| formula | system | functional | remark | ¹⁷O NMR quadrupolar coupling parameter C_Q [MHz] | asymmetry η_Q of the quadrupole coupling tensor |
|---|---|---|---|---|---|
| amorphous InGaZnO₄ | O atom (bonded to 2 In and 1 Ga; 3.91 Å from the defect) at interstitial H (charge -1; as H on metal; nearest metals In at 1.8 Å, Zn at 2.0 Å, Ga at 2.9 Å, Ga at 3.0 Å and Ga at 3.2 Å) | DFT (r2SCAN) | such values missed their lab check; a learned potential made the glass; usually not the lowest form at this charge; includes a lasting rearrangement of the glass | -5.17 | 0.65 |